[transition-state theory on rev-vdW-DF2 with r²SCAN+rVV10's prefactor] single Na atom adsorbed on TiN(111) with a complete O overlayer at the bulk-continuation N sites (remark: the same calculation in r2SCAN+rVV10 missed its lab check on barriers; an idealized termination; only a scale, as the barrier is under 3 kT): surface-diffusion hop rate per path, lowest-barrier direction, 250 °C = 1.8e+11 s⁻¹, surface-diffusion hop rate per path, lowest-barrier direction, 400 °C = 3.5e+11 s⁻¹
[HSE06] cubic dysprosia, magnesium atom occupying a dysprosium lattice site, 8a site, CN = 6 (O), d_avg = 2.28 Å (remark: the carriers may be the host's own; a charge may not be stable; not checked against measurements): upper limit of the stable charge-state range = 3 e
[rev-vdW-DF2//r²SCAN+rVV10] AlN(10-10) (one NH2 per top Al, one H per top N) after HF adsorption of 6.5 nm⁻², removal of one surface atom as AlF3(g), 0.93 nm² surface cell (remark: not checked against measurements; an upper bound): energy of removal at the most favourable site found, using surface ligands where any are needed = 4.16 eV
[r²SCAN+rVV10] amorphous GeSe2, one H2O molecule, at one cell's bottleneck, centred 2.47 Å from the nearest atom of the undisturbed glass, closest contact H to Se 2.38 Å (remark: a learned potential made the glass; bonds of the glass change; a lower path may be missing; the top is approximate, as no saddle converged): length of the diffusive jump over the energy barrier = 4.6 angstrom, greatest start-to-end displacement of an atom of the glass matrix in the activated hop = 1.5 angstrom, single-hop migration barrier from the shallower site (coarser settings) = 0.21 eV, barrier height of that single hop above the lower of its two minima, at coarser numerical settings = 0.56 eV
[PBEsol] polar orthorhombic (Pca21) Hf0.5Zr0.5O2 with Er on 6.25% of the cation sites and compensating vacancies on 1.56% of the O sites, 0% biaxial strain relative to the polar phase's (111) plane, lowest-energy orientation for this phase, one Hf15Zr15Er2O63 SQS cell (remark: not checked against measurements): short lattice constant of the pseudocubic cell = 5.050 angstrom, median of the three pseudocubic lattice parameters = 5.090 angstrom, max(apc, bpc, cpc) = 5.246 angstrom
[HSE06 ΔSCF on r²SCAN+rVV10 geometries] hydroxylated β-Ga2O3(010), with 5.8 terminal OH and 5.8 bridging OH per nm², F atom (in F5W; bonded to W) of the adsorbed product of the step O-H* + WF6 → O-WF5* + HF, coverage 0.73 per nm² (remark: not checked against measurements; the product may have lower forms; less sure, as electrons probably drifted into a level that the hole pulls down): ΔBE(F 1s) vs. F bonded to W in WF6(g) = -3.31 eV
[CCSD(T) with measured sublimation enthalpies] reaction Rh(CH2CHCH2)(CO)2(g) + 17/6 O3(g) → Rh(s) + 3 CO2(g) + 2 CO(g) + 5/2 H2O(g): enthalpy change of the reaction at 298 K = -23.10 eV
[HSE06] InGaZnO4 (IGZO) (space group #10), defect pair of a hafnium atom occupying an indium lattice site and a lithium atom occupying a zinc lattice site, Ga and Zn ordered in rows, charge +1, spin 1/2, on the In site with 6 O at a mean 2.19 Å, about C1 symmetry, nucleus: Zn with 4 O at 1.93 to 1.98 Å, 2.52 Å from the atom with the most spin: zinc-67 nuclear quadrupole coupling constant (NQCC) = -6.78 MHz, η_EFG = 0.48, atomic spin population (Voronoi partitioning) = 0.007 electrons, integrated s spin density inside the atomic PAW sphere = -0.004 electrons, integrated p spin density inside the atomic PAW sphere = -0.005 electrons, d-orbital spin population in the atom's PAW sphere = 0.018 electrons
[harmonic transition-state theory on r²SCAN+rVV10//rev-vdW-DF2] CHCCHCHC* → CCHCHC* + CH* on Pt(111) (remark: the same calculation in rev-vdW-DF2 missed its lab check on barriers; the saddle has no imaginary mode on a rigid slab): log10 of the forward rate coefficient in s⁻¹ at 200 °C = -0.1, log10 of the forward rate coefficient in s⁻¹ at 300 °C = 2.2, log10 of the forward rate coefficient in s⁻¹ at 400 °C = 3.8, 300 °C reverse rate constant per site at unit coverages, log10(k/s⁻¹) = -3.6
[r²SCAN on HSE06 geometries] 4H-silicon carbide, defect pair of a gallium atom occupying a silicon lattice site and a scandium atom occupying a silicon lattice site, 4H polytype, charge -1, spin 1/2, on the hexagonal site of Si and the quasi-cubic site of Si, about Cs symmetry, nucleus: C with 3 Si at 1.84 to 1.85 Å and 1 Ga at 1.98 Å, 3.11 Å from the atom with the most spin, mean of 2 alike (remark: in a test radical the isotropic part was over 25% off the all-electron value): isotropic ¹³C hyperfine coupling constant = 6.01 MHz, anisotropic ¹³C HFC A_aniso (A∥ = A_iso + 2A_aniso) = 3.62 MHz
[ωB97M-V with measured sublimation enthalpies and rev-vdW-DF2's formation energy of the solid] reaction Mo((CH3)3CN)2(N(CH3)2)2(g) + 2 SiH3CH3(g) → MoSi2(s) + 2 (CH3)3CNH2(g) + 2 CH3NCH2(g) + C2H4(g) + 3 H2(g) (remark: this method missed its lab check): enthalpy change of the reaction at 298 K = -0.68 eV
[PW6B95-D3(BJ) on a saddle from the learned potential OrbMol-v2] gas-phase ligand exchange Ir(hfac)(CO)2 + Si2H6 → IrH(CO)2 + CF3C(O)CHC(CF3)OSiH2SiH3, hfac: hexafluoroacetylacetonate (remark: not checked against measurements; DFT didn't confirm this saddle): zero-point-exclusive TS energy relative to the reactants at infinite separation (S = 0 path, elementary step 2 of 2) = 95.4 kJ/mol
[HSE06] alpha-quartz silicon dioxide (space group #154), defect pair of a germanium atom occupying a silicon lattice site and a magnesium atom occupying a silicon lattice site, charge -1, spin 1/2, about C1 symmetry, nucleus: Ge with 4 O at 1.73 to 1.74 Å, part of the defect, 1.74 Å from the atom with the most spin (remark: HSE06, which gave the structure, may spread the hole too far): ⁷³Ge NQCC (eQV_zz/h) = 21.0 MHz, η_EFG = 0.28, atomic spin population (Voronoi partitioning) = -0.005 electrons, integrated s spin density inside the atomic PAW sphere = -0.005 electrons, integrated p spin density inside the atomic PAW sphere = -0.008 electrons, d-orbital spin population in the atom's PAW sphere = 0.006 electrons
[r2SCAN] amorphous Ga-Zn oxide (Ga:Zn = 5:1), O atom (bonded to 3 Ga and 1 Zn; to 2 Ga and 1 Zn without the defect; 3.84 Å from the defect) at interstitial H (charge +1; as a hydroxyl; nearest metals Ga at 2.3 Å, Ga at 2.4 Å, Ga at 2.7 Å, Ga at 2.9 Å and Ga at 3.0 Å) (remark: such values missed their lab check; a learned potential made the glass): ¹⁷O quadrupole coupling C_Q (eQV_zz/h) = 3.80 MHz, quadrupolar asymmetry = 0.29
[rev-vdW-DF2] HCl adsorbed at 9.6 SiCl nm⁻² precoverage on the Ni-terminated δ-Ni2Si(100) surface (axes b<a<c), surface cell area 1.05 nm²: adsorbate Cl–H bond length = 1.30 angstrom
[HISS] P on Ge's site with added H near the interface of pseudomorphic Si0.5Ge0.5 on Si(001), 3.5 Å into the Si0.5Ge0.5 from interface 1 (remark: one site in one model; not checked against measurements): energy required to remove the H atom to a free neutral atom at fixed defect charge +1 = 0.57 eV
[HSE06] hexagonal germania, sulfur atom occupying an oxygen lattice site, net magnetization 0 μB (q = +2), 1 μB (q = +1), metastable geometry for q = +1 (remark: it has rearranged away from the named sites; the same atoms are lower as another defect; such values missed their lab check): spectral width of the emission at T = 0 K (h⁺ capture, initial q = +1) = 0.46 eV
[r²SCAN+rVV10] bare Ru(10-10) following chlorine adsorption, 8.7 × 10¹⁴ cm⁻² Cl added, 0.92 nm² surface cell (remark: r2SCAN+rVV10's magnetism here may be an artefact): nbb,broken per simulation cell = 0
[r²SCAN-D4//ωB97X-D3(BJ)] the reactant complex of the gas-phase protolysis MoO2(CH3O)Br + CH3OH → MoO2(CH3O)2 + HBr, singlet (remark: not checked against measurements): H_rel (298 K, separated reactants as zero) = -47.5 kJ/mol
[rev-vdW-DF2 + harmonic transition-state theory] F migration toward the Sc-terminated (010) face of ScSi from below, c < a < b, 10.3 F nm⁻² adsorbed layer with 6 atoms per cell, most weakly bound atom from its lowest-energy site at depth 2.15 to 4.3 Å to its lowest-energy site at depth 0 to 2.15 Å, other atoms of the layer left on the surface (remark: not checked against measurements; a whole plane shifted sideways, so it may depend on the slab's size; the saddle leads to a state with a displaced host atom; the saddle leads to a state with another adatom moved): log10 of the rate coefficient in 1/s at 200 °C = -0.5, log10 of the rate coefficient in 1/s at 300 °C = 1.9, log10 of the rate coefficient in 1/s at 400 °C = 3.5
[r2SCAN] Zr on the Ti site at the (113) twin boundary in C54 TiSi2, substituting on the most compressed Ti site, one solute atom per 0.72 nm², with a the shortest axis and c the longest (remark: not checked against measurements): solute binding energy relative to a substitutional site in bulk TiSi2, negative if bound = 0.00 eV
[PBEsol on HSE06 geometries] wurtzite ZnO (space group P63mc), Tc on Zn's site, charge +2, spin 1/2, about Cs symmetry, nucleus: Zn with 4 O at 1.91 to 2.19 Å, 3.02 Å from the atom with the most spin (remark: the ground state is unsure): zinc-67 nuclear quadrupole coupling constant (NQCC) = 39.6 MHz, atomic spin population (Voronoi partitioning) = 0.012 electrons
[r2SCAN] a-InGaO (In:Ga = 3:1), O atom (bonded to 3 In and 1 Ga; 2.51 Å from the defect) at interstitial H (charge -1; as H on metal; nearest metals Ga at 1.7 Å, In at 2.0 Å, Ga at 2.6 Å, In at 3.6 Å and Ga at 3.7 Å) (remark: not checked against measurements; a learned potential made the glass; usually not the lowest form at this charge; without the cell's charged background, about 0.2 eV higher per unit of positive charge; with the core hole its sign may differ): O 1s BE shift (initial state only) vs. mean O BE of the defect-free film = -0.01 eV, initial-state O 1s core-level binding energy shift relative to the same atom in the defect-free structure = -0.04 eV
[r²SCAN+rVV10] 3-atom iron cluster on the (111) surface of iridium, most stable configuration found, no reaction with the surface (remark: this method missed its lab check): binding energy per atom relative to isolated adatoms (positive = bound) = 0.07 eV, energy cost of splitting off one atom as an isolated adatom = 0.20 eV, formation energy per atom relative to the bulk metal = 0.30 eV, cluster binding energy per atom with respect to atoms in vacuum (> 0 if bound) = 4.58 eV
[HISS] Cl dopant at the O site of amorphous Ga-Zn-O with cation ratio Ga:Zn = 2:1, EF = CBM, chemical-potential references ½Cl2, ½O2 (remark: a learned potential made the glass; not checked against measurements): σ of the defect formation energy E^f over all sampled sites for q = +1 = 0.58 eV
[r²SCAN+rVV10//rev-vdW-DF2] reaction HCl* → Cl* + H* on Si-terminated NbSi2(10-12) precovered with 9.1 Cl per nm², surface cell area 1.53 nm² (remark: the same calculation in rev-vdW-DF2 missed its lab check on clean surfaces' barriers; the surface itself rearranges; the layer rearranges into a higher form than its reference, and a lower one may exist; the layer rearranges into a lower form than its reference; the layer has a lower arrangement that the search missed; counts from the reactant's rearranged layer; the search may have missed a lower arrangement of the layer; may include a further rebuilding of the surface): reverse Ea relative to isolated adsorbed products = 2.28 eV
[r²SCAN+rVV10] unsupported 8-cation-layer Hf0.5Zr0.5O2 (100) slab cleaved from the tetragonal P42/nmc phase, 1 HF adsorbed on each side of the slab per 37 Å² cell, Hf and Zr on alternating planes, indexed to a 3.6 × 3.6 × 5.2 Å bulk cell (remark: not checked against measurements; it may have no barrier to the lower form; sensitive to the arrangement of H; only metastable; the k-mesh can miss a band edge): electron affinity from the bulk CBM, averaged over both surfaces = 2.83 eV
[r²SCAN molecular dynamics] bare Ge(100), with buckled dimers (p(2×2)), one impact of a neutral 25 eV Ar atom, incident along the normal, aimed at a point 0.1 Å from the highest Ge atom, on a line that passes 0.10 Å from Ge at the top and 1.87 Å from Ge 1.6 Å below the top, slab at 0 K, depths below the host's highest atom, negative above it (remark: one trajectory, not a mean): kinetic energy (KE) of the substrate atoms at a simulation time of 54.9 fs = 20.91 eV, kinetic energy (KE) of the substrate atoms at a simulation time of 74.8 fs = 12.94 eV, kinetic energy (KE) of the substrate atoms at a simulation time of 116.4 fs = 12.90 eV, kinetic energy (KE) of the substrate atoms at a simulation time of 494.4 fs = 4.52 eV
[PBEsol on rescaled r²SCAN geometries] PtAl2 (platinum dialuminide) (space group #225), V_Pt–O complex (remark: not checked against measurements; the lowest interstitial has a host atom off its site, which may take a high barrier to reach; in the undisturbed crystal it would dissolve less, bind to vacancies more strongly and perhaps move faster): log10 of the vacancy concentration per host atom required to trap 50% of the O at 100 °C = -21.1, log10 of the vacancy concentration per host atom required to trap 50% of the O at 400 °C = -11.7, log10 of the vacancy concentration per host atom required to trap 50% of the O at 800 °C = -7.4
[r²SCAN + T-matrix] GaP (gallium(III) phosphide), hydrogen interstitial, q = +1 (remark: not checked against measurements; the defect's scattering is probably a little low; a charged defect's resonance can depend on the cell's size; rough, as an atom is too loosely held to be harmonic): lowest resonant phonon-scattering frequency, sharp or broad, from the scattering phase shifts = 2.1 THz
[HSE06] sinoite (disilicon dinitride oxide), oxygen–silicon divacancy, minimum-energy configuration at every charge state (remark: the spin is unsure; not checked against measurements): relaxation volume in charge state 0 = 3.0 Å³
[ωB97M-V/C-PCM//B3LYP-D4] aqueous oxidation of the Si-Si bond of SiH(OSiH3)(SiH3)-SiH3 (a cluster model of silicon's native oxide) by H2O2 with F⁻, 3 more explicit waters, c(etchant) = 1 mol/L, etchant preassembled, oxidation in multiple steps (remark: this method missed its lab check; the change with temperature is unreliable): common logarithm of the transition-state theory (TST) rate per bond per second with 1 molar pre-associated etchant at 80 °C = 0.7